{"formula": "tetragonal LaCuNb2O7Cl", "sg": "#123", "xc": "r²SCAN", "heat of formation [eV atom⁻¹]": -2.72}
{"formula": "orthorhombic Mn5Ir", "sg": "#38", "xc": "LDA", "remark": "doubtful: it includes the strain energy of another functional's geometry", "heat of formation [eV atom⁻¹]": -0.09}
{"formula": "tetragonal Re4Fe2PtNi3", "sg": "#99", "xc": "PET-OMat-S (machine-learned potential)", "heat of formation [eV atom⁻¹]": 0.14}
{"formula": "orthorhombic Mn6B2Si", "sg": "#71", "xc": "PBEsol", "heat of formation [eV atom⁻¹]": -0.42}
{"formula": "Ir2CdGa", "sg": "Fm-3m", "xc": "RPA@r²SCAN", "remark": "doubtful: it includes the strain energy of another functional's geometry", "heat of formation [eV atom⁻¹]": -0.10}
{"formula": "tetragonal Ta2RuSi2", "sg": "#127", "xc": "revTPSS", "heat of formation [eV atom⁻¹]": -0.65}
{"formula": "Ga6AlN3As4", "sg": "R3m", "xc": "r²SCAN", "heat of formation [eV atom⁻¹]": -0.25}
{"formula": "cubic ZnTiH6", "sg": "#225", "xc": "r²SCAN", "heat of formation [eV atom⁻¹]": 0.28}
{"formula": "Ru6Al", "sg": "R-3", "xc": "PET-OMat-S (machine-learned potential)", "heat of formation [eV atom⁻¹]": 0.22}
{"formula": "rhombohedral CuAlO2", "sg": "#160", "xc": "vdW-DF2", "remark": "doubtful: it relaxed to a cell whose proportions differ from the given one's by over 8%", "heat of formation [eV atom⁻¹]": -2.04}
{"formula": "CO2", "sg": "P42/mnm", "case": "started as P42/mnm", "xc": "r²SCAN+D3(BJ)-ATM", "heat of formation [eV atom⁻¹]": -1.40}
{"formula": "monoclinic Sc3InGa2Al4N10", "sg": "#5", "xc": "r²SCAN", "heat of formation [eV atom⁻¹]": -1.31}
{"formula": "hexagonal Ti4AuAsN2", "sg": "#187", "xc": "RPA@r²SCAN", "heat of formation [eV atom⁻¹]": -1.18}
{"formula": "tetragonal La2HfN2S2", "sg": "#139", "xc": "MACE-MPA-0 (machine-learned potential)", "heat of formation [eV atom⁻¹]": -1.95}
{"formula": "rhombohedral Sc5Hf3As8", "sg": "#166", "xc": "N12", "remark": "doubtful: it includes the strain energy of another functional's geometry", "heat of formation [eV atom⁻¹]": -1.17}
{"formula": "CaAu3Ni2", "sg": "P6/mmm", "xc": "vdW-DF-cx", "heat of formation [eV atom⁻¹]": -0.19}
{"formula": "monoclinic Sr2Ir2Al7Cd", "sg": "#10", "xc": "PBEsol", "heat of formation [eV atom⁻¹]": -0.46}
{"formula": "tetragonal CoNi5", "sg": "#123", "xc": "r²SCAN", "heat of formation [eV atom⁻¹]": -0.01}
{"formula": "monoclinic ordered Mn8Si0.5Ge0.5", "sg": "#12", "xc": "PBEsol", "heat of formation [eV atom⁻¹]": -0.10}
{"formula": "tetragonal BaRu2SbP", "sg": "#107", "xc": "BLYP", "remark": "doubtful: it includes the strain energy of another functional's geometry", "heat of formation [eV atom⁻¹]": -0.64}
{"formula": "tetragonal Fe4N3", "sg": "#139", "case": "FM", "xc": "r²SCAN", "remark": "doubtful: it includes the strain energy of another functional's geometry", "heat of formation [eV atom⁻¹]": 0.16}
{"formula": "orthorhombic Nb3Ru5Cu4", "sg": "#47", "xc": "HSE06", "heat of formation [eV atom⁻¹]": -0.12}
{"formula": "rhombohedral RbMoBr6", "sg": "#166", "xc": "PBEsol", "heat of formation [eV atom⁻¹]": -0.95}
{"formula": "tetragonal Zr2TaCu3", "sg": "#123", "xc": "PBEsol", "heat of formation [eV atom⁻¹]": -0.01}